[LC-ωPBE-D3(BJ)/SMD//B3LYP-D4] the aqueous cleavage of the Si-N bond of Si(OH)2F-NHSiH3 (a cluster model of silicon nitride) by HF with H3PO4, 3 further explicit waters, etchant at 1 mol/L, its parts already together, associative path (remark: this method missed its lab check; ωB97M-V's Si-N barriers are far below those from measured etch rates): effective activation Gibbs energy at 25 °C (maximum rise above the lowest preceding minimum, reactants included) = 46.9 kJ/mol, log10 of the per-bond transition state theory rate in s⁻¹ at 25 °C with 1 M preformed etchant complex = 4.6
[ωB97M-V/SMD//B3LYP-D4] HF₂⁻ attack on a MoO₂(OH)-OMoO₂OH cluster representing MoO₃ with Mo–O bond rupture in aqueous medium, 1 M etchant, 4 more waters treated explicitly, bond from the metal to the incoming group forms first (remark: this method missed its lab check; the metal has fewer neighbors than in many solids, so may react far more easily than its film; the metal may hold too few waters; ωB97M-V's barriers on metals are below measured ones; forms with a further bridge, which can be much lower, were left out): effective activation Gibbs energy at 25 °C (maximum rise above the lowest preceding minimum, reactants included) = 27.1 kJ/mol, decadic logarithm of the Eyring–Polanyi rate per bond in s⁻¹ at 25 °C with etchant at 1 mol dm⁻³ = 8.1
[PBE0-D3(BJ)/SMD//B3LYP-D4] OH⁻ attack on a Si(OSiH₃)(OH)₂-OSiH₃ cluster representing SiO₂ with Si–O bond rupture in aqueous medium, 1 extra explicit H2O, etchant concentration 1 mol/L, stepwise via adduct (remark: this method missed its lab check; with so few waters the barrier may be far off): effective activation Gibbs energy at 25 °C (maximum rise above the lowest preceding minimum, reactants included) = 57.3 kJ/mol, decadic logarithm of the Eyring–Polanyi rate per bond in s⁻¹ at 25 °C with etchant at 1 mol dm⁻³ = 2.7
[LC-ωPBE-D3(BJ)/SMD//B3LYP-D4] hydrolytic cleavage of the silicon–oxygen bond of the SiO₂ model compound Si(OSiH₃)(OH)₂-OSiH₃ by H2O in an aqueous medium, pure water, 2 explicit water molecules added, associative alternative to the lowest pathway identified (remark: this method missed its lab check): effective activation Gibbs energy at 25 °C (maximum rise above the lowest preceding minimum, reactants included) = 94.2 kJ/mol
[ωB97M-V/C-PCM//B3LYP-D4] GeH₂(GeH₃)-GeH₃ + F⁻ reaction in water (Ge-Ge cleavage, Ge cluster model), adduct-free direct pathway, 1 M etchant, 6 added explicit waters (remark: this method missed its lab check; ωB97M-V's barriers for Ge and SiGe are far above those from measured etch rates): effective activation Gibbs energy at 25 °C (maximum rise above the lowest preceding minimum, reactants included) = 143.7 kJ/mol, decadic logarithm of the Eyring–Polanyi rate per bond in s⁻¹ at 25 °C with etchant at 1 mol dm⁻³ = -12.4
[ωB97M-V/SMD//B3LYP-D4] HBr attack on an Al(OH)₂(H₂O)-AsH₂ cluster representing AlAs with Al–As bond rupture in aqueous medium, with 3 extra explicit solvent waters and 1 molar etchant (already assembled), an alternative to the lowest-lying pathway found, new ligand first attaches to the metal center (remark: this method missed its lab check; the metal has fewer neighbors than in many solids, so may react far more easily than its film; the metal may hold too few waters; ωB97M-V's barriers on metals are below measured ones): effective activation Gibbs energy at 25 °C (maximum rise above the lowest preceding minimum, reactants included) = 52.3 kJ/mol
[LC-ωPBE-D3(BJ)/SMD//B3LYP-D4] Sn-O bond-breaking reaction in aqueous etching of Sn silicate by the F⁻ ion (cluster model SnF₃-OSi(OH)₃), 1 M etchant, 3 more waters treated explicitly, bond from the metal to the incoming group forms first (remark: this method missed its lab check; rough, as its top isn't a saddle; the metal has fewer neighbors than in many solids, so may react far more easily than its film; the metal may hold too few waters; ωB97M-V's barriers on metals are below measured ones; forms with a further bridge, which can be much lower, were left out): effective activation Gibbs energy at 25 °C (maximum rise above the lowest preceding minimum, reactants included) = 70.3 kJ/mol, decadic logarithm of the Eyring–Polanyi rate per bond in s⁻¹ at 25 °C with etchant at 1 mol dm⁻³ = 0.5
[r2SCAN-D4/SMD//B3LYP-D4] the aqueous cleavage of the Si-N bond of Si(NH2)3-NH2 (a cluster model of silicon nitride) by acid hydrolysis with H3O⁺, 4 further explicit waters, etchant at 1 mol/L, an alternative to the lowest path found, associative path (remark: this method missed its lab check; a structure keeps a stray imaginary mode; ωB97M-V's Si-N barriers are far below those from measured etch rates): effective activation Gibbs energy at 25 °C (maximum rise above the lowest preceding minimum, reactants included) = 41.9 kJ/mol
[ωB97M-V/SMD//B3LYP-D4] the aqueous cleavage of the Si-N bond of Si(NHSiH3)(NH2)2-NH2 (a cluster model of silicon nitride) by H2PO4⁻, 3 further explicit waters, etchant at 1 mol/L, an alternative to the lowest path found, associative path (remark: this method missed its lab check; ωB97M-V's Si-N barriers are far below those from measured etch rates): effective activation Gibbs energy at 25 °C (maximum rise above the lowest preceding minimum, reactants included) = 30.0 kJ/mol
[DLPNO-CCSD(T)/CBS//B3LYP-D4 plus ωB97M-V/SMD solvation] HF attack on the Si-Si bond of SiH₂(NH₂)-SiH₃ in water (cluster model of silicon-rich silicon nitride), with 3 extra explicit water molecules and 1 M etchant, via an associative route other than the lowest route identified (remark: this method missed its lab check; rough, as a constrained structure stands in for a saddle): effective activation Gibbs energy at 25 °C (maximum rise above the lowest preceding minimum, reactants included) = 111.7 kJ/mol
[PBE0-D3(BJ)/SMD//B3LYP-D4] aqueous cleavage of the Si-C bond of Si(OH)F2-CH2SiH3 (a cluster model of SiC or SiCO) by water (helped by NH3), 3 additional explicit water molecules, 1 M etchant, associative mechanism (remark: this method missed its lab check): effective activation Gibbs energy at 25 °C (maximum rise above the lowest preceding minimum, reactants included) = 132.3 kJ/mol, decadic logarithm of the Eyring–Polanyi rate per bond in s⁻¹ at 25 °C with etchant at 1 mol dm⁻³ = -10.4
[r2SCAN-D4/SMD//B3LYP-D4] the aqueous oxidation of the Si-Ge bond of SiH(OH)2-GeH3 (a cluster model of SiGe) by ClO⁻, 3 further explicit waters, etchant at 1 mol/L, an alternative to the lowest path found, one-step oxidation (remark: this method missed its lab check; only the oxidant's O transfer was searched, and its Cl transfer may be much faster; ωB97M-V's barriers for Ge and SiGe are far above those from measured etch rates): effective activation Gibbs energy at 25 °C (maximum rise above the lowest preceding minimum, reactants included) = 31.1 kJ/mol